Computed values

Task: estimate the DFT-r2SCAN result for a complex of substitutional Cl on the O site and substitutional Zr on the Al site (Cl_O–Zr_Al) in alpha-Al2O3 (most stable geometry for each charge state) (remark: the pair may not be bound; not checked against measurements).
Answer: lowest principal value of the elastic dipole (positive if it expands the crystal) (charge +2, Fermi level at the valence band top) 25.5 eV, middle principal value of the elastic dipole (positive if it expands the crystal) (charge +2, Fermi level at the valence band top) 33.6 eV and highest principal value of the elastic dipole (positive if it expands the crystal) (charge +2, Fermi level at the valence band top) 43.3 eV

Task: estimate the DD-r2SCAN result for a complex of substitutional Si on the In site and a H interstitial defect (Si_In–H_i) in zincblende InP (No. 216) (most stable geometry for each charge state) (remark: the pair may not be bound).
Answer: lowest principal value of the elastic dipole (positive if it expands the crystal) (charge +2, Fermi level at the valence band top) -1.7 eV, middle principal value of the elastic dipole (positive if it expands the crystal) (charge +2, Fermi level at the valence band top) -1.3 eV and highest principal value of the elastic dipole (positive if it expands the crystal) (charge +2, Fermi level at the valence band top) 3.2 eV

Task: estimate the DD-r2SCAN result for a complex of substitutional C on the B site and substitutional Mg on the B site (C_B–Mg_B) in cubic BN (No. 216) (most stable geometry for each charge state) (remark: not checked against measurements).
Answer: lowest principal value of the elastic dipole (positive if it expands the crystal) (charge -2, Fermi level at the valence band top) 23.8 eV, middle principal value of the elastic dipole (positive if it expands the crystal) (charge -2, Fermi level at the valence band top) 32.5 eV and highest principal value of the elastic dipole (positive if it expands the crystal) (charge -2, Fermi level at the valence band top) 50.9 eV

Q: What does DFT-r2SCAN give for Ca on Ga's site next to Zn on Ga's site in wurtzite GaN (P63mc) (in its lowest form at each charge) (remark: not checked against measurements)?
A: The lowest principal value of the elastic dipole (positive if it expands the crystal) (charge -1, Fermi level at the valence band top) is 12.8 eV, the middle principal value of the elastic dipole (positive if it expands the crystal) (charge -1, Fermi level at the valence band top) is 15.5 eV and the highest principal value of the elastic dipole (positive if it expands the crystal) (charge -1, Fermi level at the valence band top) is 15.7 eV.

Task: estimate the DD-r2SCAN result for a complex of substitutional F on the C site and substitutional vanadium on the Si site in 4H-CSi (most stable geometry for each charge state) (remark: not checked against measurements).
Answer: lowest principal value of the elastic dipole (positive if it expands the crystal) (charge -1, Fermi level at the valence band top) -0.9 eV, middle principal value of the elastic dipole (positive if it expands the crystal) (charge -1, Fermi level at the valence band top) 6.6 eV and highest principal value of the elastic dipole (positive if it expands the crystal) (charge -1, Fermi level at the valence band top) 38.2 eV

Task: estimate the DFT-r2SCAN result for a complex of substitutional C on the O site and substitutional La on the Hf site (C_O–La_Hf) in HfO4Zr (No. 7) (chemically ordered alloy, most stable configuration at every charge state) (remark: not checked against measurements).
Answer: lowest principal value of the elastic dipole (positive if it expands the crystal) (charge -1, Fermi level at the valence band top) 15.3 eV, middle principal value of the elastic dipole (positive if it expands the crystal) (charge -1, Fermi level at the valence band top) 20.4 eV and highest principal value of the elastic dipole (positive if it expands the crystal) (charge -1, Fermi level at the valence band top) 33.3 eV

Q: What does DFT-HSE06 give for a complex of substitutional Al on the Sn site and substitutional Sb on the Sn site (Al_Sn–Sb_Sn) in cassiterite (O2Sn) (most stable geometry for each charge state) (remark: not checked against measurements)?
A: The lowest principal value of the elastic dipole (positive if it expands the crystal) (charge 0) is -18.8 eV, the middle principal value of the elastic dipole (positive if it expands the crystal) (charge 0) is -14.4 eV and the highest principal value of the elastic dipole (positive if it expands the crystal) (charge 0) is -10.8 eV.

Q: What does DD-r2SCAN give for a complex of substitutional Cl on the O site and substitutional Mg on the Ga site (Cl_O–Mg_Ga) in monoclinic Ga2O3 (most stable geometry for each charge state) (remark: not checked against measurements)?
A: The lowest principal value of the elastic dipole (positive if it expands the crystal) (charge 0) is 12.6 eV, the middle principal value of the elastic dipole (positive if it expands the crystal) (charge 0) is 14.3 eV and the highest principal value of the elastic dipole (positive if it expands the crystal) (charge 0) is 18.0 eV.

Q: What does DFT-r2SCAN give for a complex of substitutional Nb on the Hf site and substitutional Sn on the Hf site (Nb_Hf–Sn_Hf) in monoclinic HfO2 (No. 14) (most stable geometry for each charge state) (remark: the supercell may bias an open shell's anisotropy; not checked against measurements)?
A: The lowest principal value of the elastic dipole (positive if it expands the crystal) (charge -2, Fermi level at the valence band top) is 11.6 eV, the middle principal value of the elastic dipole (positive if it expands the crystal) (charge -2, Fermi level at the valence band top) is 14.4 eV and the highest principal value of the elastic dipole (positive if it expands the crystal) (charge -2, Fermi level at the valence band top) is 23.9 eV.

Q: What does DFT-PBEsol give for a complex of substitutional Nb and a single vacancy (Nb_W–V_W) in cubic W (No. 229) (most stable configuration on the diffusion path) (remark: this method missed its lab check)?
A: The lowest principal value of the elastic dipole (positive if it expands the crystal) is -9.1 eV, the middle principal value of the elastic dipole (positive if it expands the crystal) is -7.3 eV and the highest principal value of the elastic dipole (positive if it expands the crystal) is -7.3 eV.

Task: estimate the DFT-HSE06 result for interstitial Fe in wurtzite ZnO (P63mc) (in the lowest form on its migration path) (remark: a rival form or path lies close; the supercell may bias an open shell's anisotropy; not checked against measurements).
Answer: lowest principal value of the elastic dipole (positive if it expands the crystal) (charge +2, Fermi level at the valence band top) 12.4 eV, middle principal value of the elastic dipole (positive if it expands the crystal) (charge +2, Fermi level at the valence band top) 15.6 eV and highest principal value of the elastic dipole (positive if it expands the crystal) (charge +2, Fermi level at the valence band top) 15.9 eV

Q: What does DFT-r2SCAN give for a complex of substitutional Ca on the Y site and substitutional F on the O site (Ca_Y–F_O) in cubic O3Y2 (No. 206) (most stable geometry for each charge state) (remark: not checked against measurements)?
A: The lowest principal value of the elastic dipole (positive if it expands the crystal) (charge 0) is 1.5 eV, the middle principal value of the elastic dipole (positive if it expands the crystal) (charge 0) is 2.2 eV and the highest principal value of the elastic dipole (positive if it expands the crystal) (charge 0) is 2.6 eV.